{"compound": "OsSi", "space_group": "Pm3̄m", "system": "free-standing (100) slab, 3.09 nm thick,, 21-atomic-layer slab with two Si-terminated surfaces", "method": "PBEsol on rescaled r2SCAN geometries", "remark": "this method missed its lab check on elements' work functions", "work function [eV]": 5.27}
{"compound": "Ni", "space_group": "Fm3̄m", "system": "free-standing (111) slab, 3 nm thick,, number of atomic layers N = 15", "method": "RPBE on rescaled PBEsol geometries", "remark": "this method missed its lab check on elements' work functions", "work function [eV]": 4.82}
{"compound": "a rearranged form of bare C54-TiSi2(001), after adsorbing 5.1 F per nm²", "system": "1.57 nm² cell", "method": "r2SCAN+rVV10", "remark": "a rebuilt layer, which a real surface needn't reach", "work function [eV]": 6.05, "ΔΦ relative to the unmodified surface [eV]": 1.54}
{"compound": "HfN", "space_group": "Fm3̄m", "system": "free-standing (110) slab, 1.12 nm thick,, number of atomic layers N = 7", "method": "PBEsol on rescaled r2SCAN geometries", "remark": "this method missed its lab check on elements' work functions", "work function [eV]": 3.79}
{"compound": "Pt2Si", "space_group": "I4/mmm", "system": "free-standing 0.46 nm diameter [110] nanowire, 6 atoms per repeat, as Pt4Si2", "method": "RPBE on rescaled r2SCAN geometries", "remark": "this method missed its lab check on elements' work functions; partly reconstructed from the ideal cut", "work function [eV]": 4.64}
{"compound": "initially unpassivated rhodium (111) surface with nitrogen adsorbed to an areal density of 12.1 atoms/nm²", "system": "0.75 nm² slab cell", "method": "rev-vdW-DF2//r2SCAN+rVV10", "remark": "a rebuilt layer, which a real surface needn't reach; r2SCAN+rVV10 missed its lab check on level shifts; r2SCAN+rVV10's magnetism here may be an artefact", "work function [eV]": 5.84, "ΔΦ relative to the unmodified surface [eV]": 0.39}
{"compound": "initially bare ZrN(100), after replacing 1.2 N per nm² by 2 O each", "system": "0.84 nm² slab cell", "method": "r2SCAN+rVV10", "work function [eV]": 2.81, "ΔΦ relative to the unmodified surface [eV]": 0.52}
{"compound": "CH₃CH(CH₂)CH₃/NiAl(100) adlayer system with Al termination", "system": "slab cell with a surface area of 1.0 nm²", "method": "rev-vdW-DF2", "φ (coverage 4.0 nm⁻²) [eV]": 3.91, "layer-averaged Bader charge of the adsorbates at a surface density of 4.0 nm⁻² [e]": -0.76, "φ (coverage 5.0 nm⁻²) [eV]": 3.92, "layer-averaged Bader charge of the adsorbates at a surface density of 5.0 nm⁻² [e]": -0.74}
{"compound": "PtSi", "space_group": "Pnma", "system": "free-standing 1.45 nm thick (010) film, 8 atomic layers", "method": "PBEsol on rescaled r2SCAN geometries", "remark": "this method missed its lab check on elements' work functions", "work function [eV]": 4.95}
{"compound": "Al₃Hf", "space_group": "I4/mmm", "system": "free-standing [110] nanowire (d = 0.48 nm), D0_22, 6-atom repeat unit (Al₄Hf₂)", "method": "PBEsol on rescaled r2SCAN geometries", "remark": "this method missed its lab check on elements' work functions; partly reconstructed from the ideal cut", "work function [eV]": 4.08}
{"compound": "an adlayer of CH3CH(CH2)CH3 on Al/Cu-terminated η2-CuAl(001) (axes b < c < a)", "system": "1.23 nm² cell", "method": "rev-vdW-DF2", "φ (coverage 0.8 nm⁻²) [eV]": 4.05, "layer-averaged Bader charge of the adsorbates at a surface density of 0.8 nm⁻² [e]": -0.75, "φ (coverage 1.6 nm⁻²) [eV]": 4.06, "layer-averaged Bader charge of the adsorbates at a surface density of 1.6 nm⁻² [e]": -0.75, "φ (coverage 2.4 nm⁻²) [eV]": 4.04, "layer-averaged Bader charge of the adsorbates at a surface density of 2.4 nm⁻² [e]": -0.74}
{"compound": "TaN", "space_group": "Fm-3m", "system": "free-standing 0.47 nm thick (110) film, 3 atomic layers", "method": "RPBE on rescaled r2SCAN geometries", "remark": "this method missed its lab check on elements' work functions", "work function [eV]": 4.21}
{"compound": "Mo", "space_group": "Im3̄m", "system": "free-standing (111) slab, 1.18 nm thick,, 13 atomic layers thick, top surface covered by an ordered nitrogen overlayer at 5.8 atoms nm⁻²", "method": "RPBE on rescaled r2SCAN geometries", "remark": "this method missed its lab check on elements' work functions", "mean work function φ (upper and lower surfaces) [eV]": 3.85}
{"compound": "NbAs", "space_group": "I41md", "system": "free-standing 2.95 nm thick (001) film, 20 atomic layers, unlike faces with the top one Nb-terminated", "method": "PBEsol on rescaled r2SCAN geometries", "remark": "this method missed its lab check on elements' work functions", "mean work function φ (upper and lower surfaces) [eV]": 4.48}
{"compound": "ScAl", "space_group": "Pm-3m", "system": "free-standing 0.95 nm thick (110) film, 4 atomic layers", "method": "RPBE on rescaled r2SCAN geometries", "remark": "this method missed its lab check on elements' work functions", "work function [eV]": 3.34}
{"compound": "AuAl₂", "space_group": "Fm3̄m", "system": "free-standing (110) slab, 0.64 nm thick,, number of atomic layers N = 3", "method": "PBEsol on rescaled r2SCAN geometries", "remark": "this method missed its lab check on elements' work functions", "work function [eV]": 4.61}
{"compound": "fluorine-modified NiSi(010) (initially bare, 28.3 adsorbed F/nm², Pnma indexing with b as the smallest lattice constant)", "system": "1.13 nm² slab cell", "method": "rev-vdW-DF2//r2SCAN+rVV10", "remark": "a rebuilt layer, which a real surface needn't reach; the starting surface has a lower form", "work function [eV]": 6.48, "ΔΦ relative to the unmodified surface [eV]": 1.61}
{"compound": "initially unpassivated niobium (110) surface with iodine adsorbed to an areal density of 4.3 atoms/nm²", "system": "0.92 nm² slab cell", "method": "RPBE//r2SCAN+rVV10", "remark": "r2SCAN+rVV10 missed its lab check on level shifts", "work function [eV]": 3.62, "ΔΦ relative to the unmodified surface [eV]": -0.77}
{"compound": "initially unpassivated ruthenium (101̄0) surface with nitrogen adsorbed to an areal density of 6.5 atoms/nm²", "system": "0.92 nm² slab cell", "method": "RPBE//r2SCAN+rVV10", "remark": "r2SCAN+rVV10 missed its lab check on level shifts; r2SCAN+rVV10's magnetism here may be an artefact", "work function [eV]": 5.37, "ΔΦ relative to the unmodified surface [eV]": 0.80}
{"compound": "initially clean TiN(100) after adsorption of 1.4 I atoms per nm²", "system": "0.71 nm² slab cell", "method": "r2SCAN+rVV10", "work function [eV]": 4.57, "ΔΦ relative to the unmodified surface [eV]": 1.77}
{"compound": "CuAl₂", "space_group": "I4/mcm", "system": "free-standing (100) slab, 1.1 nm thick,, atomic layers: 11, termination: Al on both faces, as-cut spacing to next Al layer: 1.09 Å, adsorbate: ordered H on top face, coverage: 3.5 atoms/nm²", "method": "PBEsol on rescaled r2SCAN geometries", "remark": "this method missed its lab check on elements' work functions; partly reconstructed from the ideal cut", "mean work function φ (upper and lower surfaces) [eV]": 4.58}
{"compound": "single Re atom on freestanding 1T-TiS₂ monolayer with one S vacancy in the top S layer", "system": "at its adsorption site for approach from above, sheet supercell of 47 atoms", "method": "r2SCAN+rVV10", "work function of the face carrying the atom [eV]": 5.63}
{"compound": "ZrSi2", "space_group": "Cmcm", "system": "free-standing 1.19 nm thick (110) film, 20 atomic layers, both faces Si-terminated and cut 0.37 Å above the next Si layer", "method": "PBEsol on rescaled r2SCAN geometries", "remark": "this method missed its lab check on elements' work functions", "work function [eV]": 4.95}
{"compound": "TaC", "space_group": "Fm-3m", "system": "free-standing 0.76 nm diameter [100] nanowire, 18 atoms per repeat, as Ta9C9", "method": "r2SCAN", "remark": "this method missed its lab check on elements' work functions; may not be converged in k-points", "work function [eV]": 3.53}